DFT results

MACE-MPA-0 (machine-learned potential) gives Ca2Ni2Ga3 (space group C2/m) a G_Hill of 33.87 GPa, an E_Hill of 84.83 GPa, a Voigt-Reuss-Hill Poisson ratio ν_VRH of 0.252, an isotropic aggregate VP of 4.436 km s⁻¹, a shear sound speed (polycrystalline) of 2.554 km s⁻¹ and a Debye temperature derived from elastic moduli of 318.8 K.